Computed values

r²SCAN+SOC gives carbon replacing germanium (C(Ge)) in Ge6 Hf1 Ti9 (P312) (1 in 12) a mean density of states in a window of roughly ±0.4 eV centred on E_F of 0.681 states/eV per atom.
PBEsol predicts that Au1 Ba1 Ga2 (001) (Cmcm) (10.8 Å film) has a mean density of states in a window of roughly ±0.2 eV centred on E_F of 0.770 states/eV per atom.
HISS gives a (11-20) thin film of Al1 In1 Sc1 (about 14 Å thick, with Mg for the outermost Al) a vacuum work function of 4.2 eV.
PBEsol predicts that the (110) surface of Ti2TaFe (P4/mmm) (8.4 Å film) has a surface formation energy of 2.4 J m⁻².
HSE06 gives strontium replacing lead (Sr(Pb)) in Pb1 Rb2 S4 Th1 (P2/m) (1 in 4) a substitutional energy of -3.5 eV.
MACE-MPA-0 (machine-learned potential) gives Al3 As6 B1 Ga2 (Cm) a ΔE_f of -0.3 eV atom⁻¹.
HSE06 predicts that O substituting for N (site 4 of 6) in Sc2In3AlN6 (Pmm2) (1 in 12) has a calculated gap between the highest occupied and lowest unoccupied levels of 0.000 eV.
LAK predicts that yttrium replacing tungsten (Y(W)) in C40 tungsten disilicide (1 in 9) (remark: doubtful: it includes the strain energy of another functional's geometry) has a substitutional energy of 1.7 eV.
r²SCAN+D3(BJ) predicts that orthorhombic antimony triselenide (Pnma) has a ΔE_f of -0.3 eV atom⁻¹. Experiment gives it a formation enthalpy of -30.5 kcal/mol (298 K, high-temperature calorimetry).
r²SCAN gives lead replacing germanium (Pb(Ge)) (4-fold site) in Ge2 N8 Si3 Sn1 (R3m) (1 in 4) a calculated maximum bandgap in the neighbourhood of the Fermi energy of 1.919 eV and a calculated gap between the highest occupied and lowest unoccupied levels of 1.919 eV.
r²SCAN predicts that Ge1 Y1 (100) (Pnma) (7.9 Å film) has an average distance from each atom to its closest neighbor of 2.779 Å, a distance between the top and bottom atomic planes of the slab of 6.373 Å and a smallest interatomic separation of 2.648 Å.
PBEsol gives As1 Bi1 Hg1 (P3m1) a volume per atom of 26 Å3/atom.
optB86b-vdW predicts that manganese replacing titanium (Mn(Ti)) in Cu1 Mo1 Ti1 Zr1 (F-43m) (1 in 8) has a mean density of states in a window of roughly ±0.4 eV centred on E_F of 0.791 states/eV per atom, a spin polarization ratio near the Fermi energy of 3.75 %, a total spin moment per cell of 4.237 Bohr magnetons and a largest atomic spin magnetic moment of 3.122 Bohr magnetons.
PBEsol predicts that the (110) surface of SrMoF6 (I4/m) (13.0 Å film) has a net magnetic moment μ of 0.2 μ_B/atom.
optB86b-vdW gives germanium replacing phosphorus (Ge(P)) in Al2 As1 P1 (C2/m) (1 in 12) a mean density of states in a window of roughly ±0.4 eV centred on E_F of 0.245 states/eV per atom.
optPBE-vdW predicts that the (001) surface of Pd2In (Pnma) (16.5 Å film) has a mean density of states in a window of roughly ±0.2 eV centred on E_F of 0.393 states/eV per atom.